Calculated properties

r²SCAN+rVV10 gives an Ag (111) coating on CoSi (110) (FeSi type) an ideal work of separation (W_sep) of 2.07 J m-2, an adhesion work (no more than twice the surface energy of the metal) of 2.07 J m-2, a Young's contact angle of 48 deg and an interface spacing of 1.76 Å.

DFT (r2SCAN) gives the YCu₅/O-terminated diamond (100) interface an interfacial energy σ of -4.81 J m-2.

r²SCAN+rVV10 predicts that SrMnO₃ (110) grown on AlSb (110) has a separation work of 2.10 J m-2, a shortest interfacial contact distance of 1.72 Å and an interface dipole barrier of 0.67 eV.

r²SCAN+rVV10 predicts that MnPt (110) grown on Cu₃Ge (001) has a separation work of 2.85 J m-2, a shortest interfacial contact distance of 2.44 Å and a ΔΦ (film relative to the substrate) of -0.11 eV.

DFT (r2SCAN) predicts that yttrium in copper at 450 K has a free energy of grain boundary segregation of -1.475 eV, a segregation energy at the most favourable site of -1.650 eV and a solute misfit volume of 16.639 Å3.

r²SCAN+rVV10 predicts that ZnPdF₆ (01-12) grown on CdCN₂ (01-12) has a separation work of 0.66 J m-2, a shortest interfacial contact distance of 2.26 Å and an interface dipole barrier of 2.34 eV.

r²SCAN+rVV10 predicts that Zn (0001) grown on InN (0001)A (remark: this method failed a lab check: work of separation) has a separation work of 1.98 J m-2.

dielectric-dependent PBE0 gives GaN with a B₀.₅La₀.₅O₀.₉₁N₀.₃₉ overlayer (remark: a learned potential made the glass) a calculated gate dielectric bandgap of 5.167 eV.

r²SCAN+rVV10 predicts that ScNi₂ (100) grown on NiSb (0001) has a shortest interfacial contact distance of 2.32 Å and a ΔΦ (film relative to the substrate) of -0.77 eV.

DFT (r2SCAN) predicts that the TiC/GaN (000-1) interface has an interfacial energy σ of -0.26 J m-2.

DFT (r2SCAN) predicts that the NbGe₂/O-terminated diamond (100) interface has an interfacial energy σ of -1.92 J m-2.

HSE06 + SOC predicts that a Ge₁₋ₓSnₓ (x = 0.125)/ZnSe heterostructure, pseudomorphic on Ge(110) has a barrier height for holes going from the first layer to the second layer of 1.820 eV, a calculated Eg(first layer) of 0.266 eV and a calculated Eg(second layer) of 2.319 eV.

r²SCAN+rVV10 predicts that Au(001) on ThO2(111) (fluorite structure) has an interface spacing of 2.37 Å.

r²SCAN+rVV10 with HSE06 band edges predicts that a Nb₂Se (100)/InBO₃ (10-11) Schottky contact (remark: this method failed a lab check: a barrier's change between two metals on one substrate) has a Schottky barrier height for electrons of 0.54 eV and a Schottky barrier height for holes of 4.22 eV.

r²SCAN+rVV10 gives Ti₄O₅ (101) grown on As₂Te₃ (100) (remark: this method failed a lab check: work of separation) a separation work of 2.45 J m-2.

r²SCAN+rVV10 with HSE06 band edges predicts that AlGaAs₂ (100) [zincblende (110)]/K₂O (111) has a barrier height for holes going from the film to the substrate of -0.53 eV and a barrier height for electrons going from the substrate to the film of -1.99 eV.

r²SCAN+rVV10 with HSE06 band edges predicts that a TiB (101)/hexagonal ZnS (10-10) [4H polytype] Schottky contact (remark: this method failed a lab check: a barrier's change between two metals on one substrate) has a Schottky barrier height for electrons of 1.19 eV and a Schottky barrier height for holes of 2.25 eV.

r²SCAN with HSE06 band edges gives the crystalline MoYN₂/Al₂O₃ interface, with 4.5 interfacial O atoms per nm² (remark: a learned potential made the glass; doubtful) a Schottky barrier height for holes of 4.023 eV.

r²SCAN+rVV10 with HSE06 band edges predicts that a Cd (0001) coating on BaWO₄ (001) (scheelite type) has a Schottky barrier height for electrons of 1.88 eV.

r²SCAN+rVV10 with HSE06 band edges gives P63/mmc Ti2AlN(0001) on Pm-3m CsAu(110) (remark: this method failed a lab check: a barrier's change between two metals on one substrate) a Schottky barrier height for electrons of -0.18 eV and a Schottky barrier height for holes of 1.25 eV.

DFT (r2SCAN) predicts that Sn substituting for Al or Ga at the Al₀.₅Ga₀.₅As/GaAs(001) interface (1.56×10¹⁴ cm⁻²) has an energy difference ΔE (Ga site in the bulk-like region of GaAs minus main interfacial site) of 0.06 eV, an energy on the Ga site in the eighth atomic layer of GaAs relative to the main interface site of 0.06 eV, a relative energy for Ga-site substitution in the fourth GaAs atomic layer (main interface site = 0) of 0.06 eV, a relative energy (Ga site in the 2nd atomic layer of GaAs vs. main interface site) of 0.04 eV, an E(Al site, 1st atomic layer of Al₀.₅Ga₀.₅As) − E(main interface site) of 0.06 eV and an E(Ga site, 1st atomic layer of Al₀.₅Ga₀.₅As) − E(main interface site) of 0.00 eV.

DFT (r2SCAN) predicts that the Ni₄B₃/AlN (000-1) interface has an interfacial energy σ of 2.10 J m-2.

r²SCAN with HSE06 band edges gives Ta2Si on AlN(0001) (remark: this method failed its lab check) a Schottky barrier height for electrons of 2.06 eV and a Schottky barrier height for holes of 3.54 eV.

r²SCAN+rVV10 with HSE06 band edges predicts that MoS2 on WSi2N4 (remark: this method failed a lab check: barrier for holes) has a barrier height for holes going from the bottom layer to the top layer of 0.526 eV.

DFT (r2SCAN) predicts that the largely disordered Be₃Ni/ZrO₂ interface, with 4.5 interfacial O atoms per nm² (remark: a learned potential made the glass) has a metal work function after separation from the dielectric of 4.276 eV.

hybrid DFT (HSE06) gives fluorine interstitial defect at the junction of C49-TiSi₂(021) with silicon (110) (1.19×10¹⁴ cm⁻²) (remark: another sort of site lies lower; an idealized interface; the same calculation in r2SCAN failed its lab check) an n-SBH shift relative to the undoped interface of -0.13 eV.

r²SCAN+rVV10 predicts that NiTe₂ (0001) grown on Sr₃SnO (100) has a separation work of 1.50 J m-2, a shortest interfacial contact distance of 3.15 Å and a ΔΦ (film relative to the substrate) of 1.70 eV.

DFT (r2SCAN) predicts that the La/InAs (110) interface has an interfacial energy σ of -4.54 J m-2.

r²SCAN+rVV10 with HSE06 band edges gives cubic CdSe (110)/InGaSb₂ (112) [zincblende (110)], coincidence cell 2 (remark: not checked against measurements) a barrier height for holes going from the film to the substrate of -1.41 eV and a barrier height for electrons going from the substrate to the film of -0.13 eV.

r²SCAN+rVV10 with HSE06 band edges predicts that P6422 TaSi2(10-10) on P21/m HfSe3(001) (remark: this method failed a lab check: a barrier's change between two metals on one substrate) has a Schottky barrier height for electrons of 0.22 eV and a Schottky barrier height for holes of 0.61 eV.

DFT (r2SCAN) predicts that the ScIr/SiGe (100) interface has an interfacial energy σ of 0.61 J m-2.

DFT (r2SCAN) gives the YRh₅/ZnSe (001) interface an interfacial energy σ of -0.59 J m-2.